Within DD-PBE0 on HSE06 geometries, F_{O}–F_{O} in sapphire (alumina) (+1 charge state, S = 1/2, symmetry close to C2) (remark: this charge is never the stable one) is found to have a summed spin population Σρ(Al) of 0.50 electrons, a summed spin population Σρ(F) of 0.25 electrons and a summed spin population Σρ(O) of 0.24 electrons.